compound & symmetry & case & theory & remark & result \\
\hline
cubic SiC2N4 & Pn-3m, no. 224 & Rh_Si, 1-in-8 replacement & DFT (r2SCAN) & - & unit-cell parameter a 6.704 Å; average bond length at the dopant site (4 nearest neighbors) 1.909 Å; change in average atomic volume 2.875 % \\
monoclinic ordered Ga0.8Al0.2As & Cm, no. 8 & (010) slab, 4.0 Å thick layer & DFT (LDA) & doubtful: it includes the strain energy of another functional's geometry & surface energy γ 0.7 J/m2 \\
Ti2CAs & P63/mmc & - & DFT (r2SCAN) & - & formation enthalpy -1.0 eV atom⁻¹ \\
orthorhombic TaRhP & Pnma, no. 62 & Sb_P, 1-in-8 replacement & hybrid DFT (HSE06) & - & average DOS within approximately ±0.4 eV of the Fermi level 0.378 states/eV per atom \\
CsKZn2P2 & C2/m & - & DFT (r2SCAN) & - & volume 26 A^3/atom \\
tetragonal Ba2InO4 & I4/mmm, no. 139 & (001) slab, 13.1 Å thick layer & DFT (LDA) & - & surface energy γ 0.8 J/m2 \\
monoclinic Hf2PdSi2 & C2/m, no. 12 & As_Si (next to 5 Hf, 3 Pd and 1 Si), 1-in-12 replacement & PET-OMAD-S (machine-learned potential) & - & substitution energy E_sub 0.6 eV \\
trigonal CoPdNi & P3m1, no. 156 & - & MACE-MPA-0 (machine-learned potential) & - & Hill-averaged shear modulus GH 73.57 GPa; Young's modulus (Voigt–Reuss–Hill average) 194.5 GPa; elastic stiffness coefficient c11 300.1 GPa; elastic stiffness coefficient c12 151.8 GPa; elastic stiffness coefficient c13 105.8 GPa; elastic stiffness coefficient c33 311.7 GPa \\
Mg3Ru2Ga3 & P-62m & Pt substituting for Ru, 1 in 6 & rev-vdW-DF2 & - & average DOS within approximately ±0.4 eV of the Fermi level 0.471 states/eV per atom \\
monoclinic Sc6P2As3Sb & C2/m, no. 12 & Ge_P, 1-in-6 replacement & DFT (r2SCAN) & - & average DOS within approximately ±0.4 eV of the Fermi level 0.173 states/eV per atom \\
orthorhombic ordered MgSe0.125Te0.875 & Pmm2, no. 25 & - & BLYP & - & formation enthalpy -1.1 eV atom⁻¹ \\
monoclinic iron(III) arsenate & C2, no. 5 & As_Fe[0], supercell size: 24 atoms & PBEsol+DMFT & - & maximum PM-phase persistent d-shell moment 4.681 μB; largest unscreened (instantaneous) d-shell local moment 4.711 μB \\
tetragonal MoIr & P4/mmm, no. 123 & (110) slab, 7.7 Å thick layer & DFT (r2SCAN) & - & mean nearest-neighbour distance 2.638 Å; film thickness measured between the outermost atomic centers 5.635 Å; shortest interatomic contact 2.623 Å \\
YSc2Cu & Cmcm & neutral Sc-on-Y antisite, 32-atom cell & rMS-RPBEl & - & average DOS within approximately ±0.4 eV of the Fermi level 1.062 states/eV per atom \\
tetragonal CoPtCuAl5 & P4mm, no. 99 & - & DFT-PBEsol & without LO-TO splitting & highest phonon wavenumber at q = 0 (without LO–TO splitting) 356 cm-1 \\
trigonal BaSrZn6In & P3m1, no. 156 & - & SevenNet-l3i5 (machine-learned potential) & - & Hill-averaged shear modulus GH 8.70 GPa; Young's modulus (Voigt–Reuss–Hill average) 24.20 GPa; maximum phonon frequency at Γ (simulation cell) 136.4 cm-1; νH 0.391; longitudinal acoustic velocity (polycrystalline average) 2.889 km s⁻¹; transverse elastic wave velocity in the polycrystal 1.221 km s⁻¹ \\
HfTiSnS6 & - & Vac_Ti[0] in a sheet, supercell size: 36 atoms & DFT-PBEsol & - & distance between the outermost atomic planes 4.096 Å; average outward relaxation of the first-neighbor shell around the defect -0.196 Å; largest host-atom relaxation distance 0.758 Å \\
cubic LiZrPdAl & F-43m, no. 216 & Mg_Li, 1-in-8 replacement & hybrid DFT (HSE06) & - & theoretical maximum bandgap in the neighbourhood of the Fermi energy 0.539 eV; theoretical ε(lowest unoccupied) − ε(highest occupied) 0.000 eV \\
WMo2Se3Te3 & - & Se_Te[0] (next to 2 Mo and 1 W) in a sheet, relative to the pure elements, supercell of 27 atoms & DFT (r2SCAN) & - & energy of formation -0.7 eV \\
hexagonal Ba4PdCuZn2 & P-6m2, no. 187 & (11-20) slab, 8.9 Å thick layer & DFT-PBEsol & doubtful & average DOS within approximately ±0.2 eV of the Fermi level 0.877 states/eV per atom \\
monoclinic SnTaO3 & C2, no. 5 & - & HSE12 & - & theoretical band-gap energy 0.2 eV \\
Co4InS8 & F-43m & (001) surface, 9.6 Å film & hybrid DFT (HSE06) & - & workfunction 6.1 eV \\
Mg15ReP8N24 & P1 & - & hybrid DFT (HSE06) & - & theoretical maximum bandgap in the neighbourhood of the Fermi energy 2.079 eV; theoretical ε(lowest unoccupied) − ε(highest occupied) 2.079 eV; maximum local spin moment 1.549 μB \\
rhombohedral BaPtZnIn & R3m, no. 160 & - & r²SCAN+rVV10 & - & average DOS within approximately ±0.4 eV of the Fermi level 0.512 states/eV per atom \\
scheelite-type zirconium orthogermanate & - & Co_Zr, with 25% cobalt & mTASK & - & net spin magnetic moment per cell 4.998 μB; maximum local spin moment 3.234 μB \\
trigonal Zr3Ti3CoSe2 & P31m, no. 157 & Co_Zr[0], relative to the pure elements, supercell of 27 atoms & DFT-PBEsol & - & energy of formation 2.1 eV \\
triclinic Pd3InAs & P1, no. 1 & - & SOGGA & - & average DOS within approximately ±0.4 eV of the Fermi level 0.392 states/eV per atom \\
CrFeCo2 & I-4m2 & (100) surface, 3.5 Å film & DFT (LDA) & - & average DOS within approximately ±0.2 eV of the Fermi level 1.723 states/eV per atom; near-EF spin polarization 3.00 %; maximum local spin moment 3.617 μB \\
TaPd2 & I4/mmm & - & DFT (r2SCAN) & - & unit-cell parameter a 3.355 Å; lattice constant c 8.413 Å; D_calc 13.81 g/cm^3; mean nearest-neighbour distance 2.738 Å; shortest interatomic contact 2.737 Å \\
Rh18BiP11 & C2 & - & DFT-PBEsol & - & average DOS within approximately ±0.4 eV of the Fermi level 0.422 states/eV per atom \\
Mg3Y3Cu2Zn & P31m & Ni substituting for Cu, 1 in 6 & DFT (r2SCAN) & - & unit-cell parameter a 7.481 Å; lattice constant c 4.009 Å; average bond length at the dopant site (9 nearest neighbors) 2.922 Å; change in average atomic volume -0.696 % \\
WN & P63mc & Bi substituting for W (site 2 of 2), 1 in 16 & DFT-PBEsol & - & average DOS within approximately ±0.4 eV of the Fermi level 0.419 states/eV per atom \\